ordered Nb3In0.75Al0.25 (Pmmm, #47) was studied in DFT (r2SCAN), where its mean Bader basin volume (Nb) equals 18.1 Å³, its mean Bader basin volume (In) equals 20.8 Å³ and its mean Bader basin volume (Al) equals 14.7 Å³.
Rb4YAc3S8 (R-3m, #166) was studied in r2SCAN+rVV10, where its mean Bader basin volume (Rb) equals 28.8 Å³, its mean Bader basin volume (Y) equals 15.4 Å³, its mean Bader basin volume (Ac) equals 25.0 Å³ and its mean Bader basin volume (S) equals 36.6 Å³.
Within DFT (r2SCAN), ZrCuAl2 (R-3m, #166) is found to have a permittivity at 633 nm (ε1) of 2.3 and a permittivity at 633 nm (ε2) of 24.
Within r2SCAN+U shifted to the HSE06 gap, Rb2CaMnF6 (Fm-3m) is found to have an onset of direct absorption at 10 per μm of 9.02 eV, a direct absorption at 589 nm of 0.00 per μm and an efficiency of an ideal solar cell 0.5 μm thick by direct absorption of 0.0 %.